First-principles data

With DFT (LDA), we obtain for ordered WS₀.₇₅Se₁.₂₅ (space group P3m1, No. 156) (P3m1 site ordering, fraction of unlike pairs = 10%) (remark: doubtful: it includes the strain energy of another functional's geometry) an energy relative to the P3m1 order with 30% unlike pairs of 3.565 meV/atom.

Calculations on ordered SnS₁.₄Se₀.₆ (space group P3m1, No. 156) (P3m1 site ordering, fraction of unlike pairs = 20%) with DFT (PBE) (remark: doubtful: it includes the strain energy of another functional's geometry) yield an energy relative to the P3m1 order with 30% unlike pairs of 0.313 meV/atom.